First-principles data

When ordered VMo0.5W0.5O5 in P-4 is calculated with HISS (remark: not the ground state; doubtful: it includes the strain energy of another functional's geometry), the ΔH_mix relative to VMoO5 (P4/n) and VWO5 (P4/n) is 0.232 meV/atom.